DFT results

## PbCe₂ThGe₄O₁₆ (P1)
HSE results
calculated band gap Eg: 2.36 eV

## SrTa2Se4 (Pbcm)
r2SCAN+rVV10 results
calculated band gap Eg: 0.68 eV

## LaZnPO (P4/nmm)
r2SCAN+rVV10 results
calculated band gap Eg: 0.87 eV
measured: band gap 1.5 eV (approximate)

## Bi5As11O23 (P1)
G0W0 with spin-orbit coupling results
calculated band gap Eg: 3.41 eV

## SrTeSe₂ (P4̄2₁m)
G0W0 with spin-orbit coupling results
calculated band gap Eg: 1.87 eV

## Ba₂CeThO₆ (P2₁/c)
HSE results
calculated band gap Eg: 4.09 eV

## Sr₂CuInO₄ (P2₁/c)
HSE results
calculated band gap Eg: 3.33 eV

## K₁₁Pt₄(HSO₃)₄(SO₃)₄Br₂Cl₇ (P1), ISPIN = 1
r²SCAN results
calculated band gap Eg: 1.07 eV

## Ra2Pa2O7 (Cmcm)
HSE results
calculated band gap Eg: 4.28 eV

## ScH₂Cl (P3̄m1)
an optimally tuned hybrid results
calculated band gap Eg: 0.97 eV

## SrCaTeSe (P63mc)
r2SCAN+rVV10 results
calculated band gap Eg: 1.99 eV

## Se₂S₇ (C2)
r2SCAN+rVV10 results
calculated band gap Eg: 2.25 eV

## Zr4O2N3 (P63/mmc)
r²SCAN results
calculated band gap Eg: 0.00 eV

## Li₂MgHfZrN₄ (P2/c)
HSE results
calculated band gap Eg: 2.46 eV

## Zr₂GeAsS₄ (P3̄m1)
HSE results
calculated band gap Eg: 0.72 eV

## ZnBeGeSiN4 (Pmc21)
HSEsol results
calculated band gap Eg: 4.36 eV